Calculated properties

## aqueous equilibrium [WO2(O2)(OH)]⁻ + H2O2 ⇌ [WO(O2)2(OH)(H2O)]⁻, ligand, in any protonation state: peroxide
ωB97M-V/SMD//B3LYP-D4 with 12 explicit outer waters results
remark: not checked against measurements, and ωB97M-V/SMD's mean absolute error on binding constants is 1.8 log units
log10 equilibrium constant (25 °C): 9.3
standard molar Gibbs energy of reaction at 25 °C: -53.4 kJ/mol

## amorphous In-Ga-Zn oxide (In:Ga:Zn = 4:1:1), O atom (bonded to 2 In and 1 Ga; to 3 In and 1 Ga without the defect; 3.48 Å from the defect) at an O vacancy (charge +2; the missing O was bonded to 2 In and 2 Zn; nearest metals In at 2.0 Å, Zn at 2.4 Å, In at 2.7 Å, Zn at 2.8 Å and In at 3.4 Å)
LAK on r2SCAN geometries results
remark: such values missed their lab check; a learned potential made the glass; includes a lasting rearrangement of the glass
¹⁷O QCC (C_Q): 5.02 MHz

## reaction Al(CH3CH(CH2)CH3)3(g) + RuO4(g) → RuAl(s) + 3/2 CH3CH(CH3)CH3(g) + 3/2 CH3C(CH2)CH3(g) + 2 O2(g)
optB88-vdW//rev-vdW-DF2 results
remark: this method missed its lab check, putting depositions too far uphill
electronic reaction energy ΔEr: 2.33 eV
Gibbs free energy of reaction at 200 °C and 1 bar partial pressure of each gas: 0.06 eV
Gibbs free energy of reaction at 300 °C and 1 bar partial pressure of each gas: -0.39 eV
Gibbs free energy of reaction at 400 °C and 1 bar partial pressure of each gas: -0.84 eV

## isolated bismuth adatom on an unsupported 2H-WS2 monolayer
HSE06 hybrid DFT results
charge state with the lowest formation energy at midgap EF: 0.00 e
highest stable charge state: 1 e
lower limit of the stable charge-state range: 0.00 e

## NiP3 [Im-3]
RPBE//rev-vdW-DF2 results
remark: not checked against measurements
formation energy (from solid Ni and black phosphorus): -0.31 eV/atom

## 3C-silicon carbide, pair made of boron incorporated on the carbon sublattice and boron incorporated on the carbon sublattice, energetically preferred configuration in each charge state
DD-r2SCAN results
remark: not checked against measurements
P_min (q = -1, EF at VBM), lowest principal value of the elastic dipole tensor Pij (P > 0 for expansion): 6.2 eV
intermediate principal value of the force dipole tensor (elastic dipole, positive for dilation of the crystal) in the -1 charge state, EF at the valence band top: 18.6 eV
P_max(q = -1, EF = E_VBM), largest eigenvalue of the elastic dipole tensor (positive = expansion): 18.6 eV

## electron-induced dipolar dissociation of gaseous RhOI into I⁻ and RhO⁺
B2GP-PLYP-D3(BJ)//ωB97X-D3(BJ) results
remark: not checked against measurements
thermochemical threshold at 0 K: 8.18 eV

## Zn+Hf co-substituted rocksalt GaN (cation-site fractions: 12.5% Zn, 12.5% Hf), fully relaxed, single Ga36Zn6Hf6N48 SQS
DFT-LDA results
remark: the same calculation in r2SCAN+rVV10 missed its lab check
energy above the wurtzite phase: 579.4 meV per formula unit

## surface obtained from bare rutile TiO2(110) by removing 2.6 O per nm² and incorporating 2 F for every O lost, reaction O(surface) + F2(g) → 2 F(surface) + 1/2 O2(g), lateral cell area of 1.15 nm²
r2SCAN+rVV10 results
remark: not checked against measurements; sensitive to the slab's thickness
mean energy change of the reaction on going from zero to this coverage: -5.00 eV

## reaction of adsorbed cyclo[C(CHC)CCHCHCH] with adsorbed O to adsorbed cyclo[C(CHC)CCCHCH] and OH on Ru(0001)
optB88-vdW//rev-vdW-DF2 results
remark: not checked against measurements
reaction energy for separately adsorbed reactants and products: 0.79 eV

## wurtzite Al0.75Sc0.25N alloyed with Ca and Hf at 4.17% and 4.17% of the cation sites, respectively, fully relaxed, single Al32Sc12Hf2Ca2N48 SQS
HSE06 hybrid DFT results
ε11^S (static, ⊥ c): 9.31
low-frequency dielectric constant for E ∥ c, clamped cell: 12.76

## a-In–Ga–Zn–O with cation ratio In:Ga:Zn = 3:1:1, In atom (bonded to 7 O at 2.20 to 2.55 Å), defect-free, melt-quenched sample 2
r2SCAN with semicore states results
remark: such values missed their lab check, which had only other elements; a learned potential made the glass
¹¹⁵In nuclear quadrupole coupling constant (C_Q): 175 MHz